CoV2Se4 in C2/m, (010) surface, 8.3 Å film by DFT-LDA => work function 5.04 eV
Bi<sub>2</sub>TiZr<sub>2</sub>Mg in Immm by PET-MAD-S 1.6 (machine-learned potential) => formation energy -0.24 eV per atom
PtPdSi2 in Pmn21, (010) surface, 16.6 Å film by r2SCAN+rVV10 => work function 5.01 eV
ordered HgSe<sub>0.5</sub>Te<sub>0.5</sub>(11-20) in R3m, thickness t = 4.5 Å by PBE+D3 => calculated smallest direct gap 1.679 eV
Mo<sub>3</sub>WS<sub>4</sub>Se<sub>4</sub> in P3m1, neutral vacant Mo site (VMo) (next to 6 Se), 36-atom supercell by DFT-LDA => net spin moment of the cell 0.001 μB, largest spin moment on one atom 0.000 μB
cotunnite SrF<sub>2</sub>(001), thickness t = 11.1 Å by DFT (PBEsol) => ionization energy 7.26 eV; vs lab value: SrF2 (Fm-3m): ionisation energy = 10.96 eV (printed as work function, Fermi energy plus half the gap)
Y<sub>2</sub>La in P-6m2, Ca-for-Y substitution (CaY) (next to 12 Y), with 25% calcium by DFT (PBEsol) => density of states within about 0.4 eV of the Fermi level 1.676 states/eV per atom
beta-GaS, two-dimensional crystal, 2L by PBE+D3(BJ) => mean distance to the nearest neighbour 2.342 Å, height between the outermost atoms 12.37 Å, mean spacing of the layers 7.731 Å